Simulation summary

As2CdMg2 (space group P-4m2); GGA-PBEsol; heat of formation: -0.36 eV/atom
AlNiRuTi (space group P4mm); WC; heat of formation: -0.68 eV/atom
ordered Cd0.25Mg0.75S (space group Cm); GGA-PBEsol; harmonic mean of the directional hole effective masses: 0.609 m_0
ZrNbN2 (space group C2/m); AM05; mean atomic volume: 11.1 A^3/atom
SeTeW, isolated sheet, 2L, parallel, top-layer Se over bottom-layer W; rev-vdW-DF2 (remark: doubtful); CBM depth below vacuum: 3.43 eV
NiOS, isolated sheet; rev-vdW-DF2; heat of formation: -0.41 eV/atom
NiSiV6 (space group Pm-3), (1,1) superlattice; DFT-LDA (remark: doubtful); average DOS within approximately ±0.4 eV of the Fermi level: 1.352 states/eV per atom
PtS2, isolated sheet; HSE06@PBE; ionization potential: 6.99 eV
MoSTe, isolated sheet, 2L, parallel, top-layer Te over bottom-layer S; PBE+D3(BJ) (remark: doubtful); CBM depth below vacuum: 5.90 eV
PbTl2GeTe2, sheet; LDA (VWN); average DOS within approximately ±0.2 eV of the Fermi level: 0.065 states/eV per atom
Co4Pd (space group C2/m); GGA-PBEsol; average DOS within approximately ±0.4 eV of the Fermi level: 1.054 states/eV per atom; spin polarization P close to the Fermi level: -64.73 %; maximum atom-resolved spin moment: 1.761 Bohr magnetons
CHf3N2SiZr (space group P1), (2,2) superlattice; GGA-PBEsol; density: 10.37 g/cc; avg. NN distance rNN: 2.180 angstrom; a: 5.669 angstrom; b-axis length: 5.735 angstrom; lattice parameter c: 7.331 angstrom; mean interatomic distance between carbon and its 6 nearest neighbouring atoms: 2.294 angstrom